With r2SCAN-L, we obtain for a B dopant on a C site in Zr3V3C in Fd-3m (1 in 4) a density of states within about 0.4 eV of the Fermi energy of 1.366 states/eV per atom.
Calculations on TiMoAlN in P-3m1 with HSEsol+SOC yield a density of states within about 0.4 eV of the Fermi energy of 0.454 states/eV per atom.
With optPBE-vdW, we obtain for In3Ga3S8 in Imm2 a density of states within about 0.4 eV of the Fermi energy of 0.284 states/eV per atom.
Calculations on an Al dopant on a Nb site in NbAu2 in P6/mmm (1 in 9) with N12 yield a density of states within about 0.4 eV of the Fermi energy of 0.471 states/eV per atom.
Calculations on SrCu in P63/mmc with DFT-r2SCAN (remark: doubtful) yield a density of states within about 0.4 eV of the Fermi energy of 0.540 states/eV per atom.
Calculations on Mo5B3 in Fmmm with DFT-r2SCAN yield a density of states within about 0.4 eV of the Fermi energy of 0.492 states/eV per atom.
With DFT-r2SCAN, we obtain for SrNiS2O in Cmcm a density of states within about 0.4 eV of the Fermi energy of 0.435 states/eV per atom.
Calculations on an Au dopant on a Cu site in L12 Cu3Zn (1 in 24) with DFT-r2SCAN yield a density of states within about 0.4 eV of the Fermi energy of 0.271 states/eV per atom.
With N12, we obtain for Ge5Si2C in Pm a density of states within about 0.4 eV of the Fermi energy of 0.103 states/eV per atom.
With DFT-PBEsol, we obtain for MnPt2Ag in P4/mmm a density of states within about 0.4 eV of the Fermi energy of 0.688 states/eV per atom and a largest atomic spin magnetic moment of 3.401 Bohr magnetons.
Calculations on FeCo3Ni8 in P-31m with PBEsol+SOC yield a density of states within about 0.4 eV of the Fermi energy of 1.169 states/eV per atom, a largest atomic spin magnetic moment of 2.719 Bohr magnetons and a maximum absolute local orbital moment of 0.071 Bohr magnetons.
With r2SCAN-L, we obtain for RhNi3Se8 in P-3m1 a density of states within about 0.4 eV of the Fermi energy of 0.404 states/eV per atom.
With SOGGA, we obtain for a neutral Zr vacancy (site 1 of 2) in Zr3Cr2N5 in C2/m (30-atom cell) a density of states within about 0.4 eV of the Fermi energy of 0.267 states/eV per atom, a spin polarization near E_F of -20.91 %, a M_tot per cell of 13.3 Bohr magnetons and a largest atomic spin magnetic moment of 2.437 Bohr magnetons.
Calculations on a neutral Mo-site vacancy in TiMo2Ge6 in C222 (36-atom cell) with DFT (LDA) yield a density of states within about 0.4 eV of the Fermi energy of 0.415 states/eV per atom.
With DFT-HSE06, we obtain for a neutral C interstitial in Hf4ZrCN4 in I4mm (50-atom cell) a density of states within about 0.4 eV of the Fermi energy of 0.218 states/eV per atom.
Calculations on CaTi2O4 in Cmcm with vdW-DF3-opt1 yield a density of states within about 0.4 eV of the Fermi energy of 0.427 states/eV per atom.
With vdW-DF-cx, we obtain for Mg3Zn2 in C2/m a density of states within about 0.4 eV of the Fermi energy of 0.309 states/eV per atom.
With DFT-PBEsol, we obtain for a neutral Ni-site vacancy in Ni3AgIn2 in P-6m2 (36-atom cell) a density of states within about 0.4 eV of the Fermi energy of 0.745 states/eV per atom.
With DFT-HSE06, we obtain for a Pd dopant on a Ni site (next to 6 Fe and 6 Ni) in Fe2Ni7 in P-31m (1 in 21) a density of states within about 0.4 eV of the Fermi energy of 0.247 states/eV per atom, a spin polarization near E_F of -12.89 %, a M_tot per cell of 37.69 Bohr magnetons and a largest atomic spin magnetic moment of 3.365 Bohr magnetons.
Calculations on MoPt2Si3 in Pmc21 with DFT-PBEsol yield a density of states within about 0.4 eV of the Fermi energy of 0.206 states/eV per atom.
With BEEF-vdW, we obtain for a neutral Cu-site vacancy (site 4 of 4) in PtPd2Cu9 in P4/mmm (48-atom cell) a density of states within about 0.4 eV of the Fermi energy of 0.381 states/eV per atom.
With DFT-r2SCAN, we obtain for Zn substituting for Sn in ScPt2Sn in P63/mmc (1 in 8) a density of states within about 0.4 eV of the Fermi energy of 0.436 states/eV per atom.
Calculations on a S dopant on a N site in Sc4Ge2N in I4/mmm (1 in 5) with DFT-HSE06 yield a density of states within about 0.4 eV of the Fermi energy of 0.536 states/eV per atom.
With DFT-r2SCAN, we obtain for a neutral H interstitial in Pt4PdCu4 in I4/mmm (27-atom cell) a density of states within about 0.4 eV of the Fermi energy of 0.682 states/eV per atom.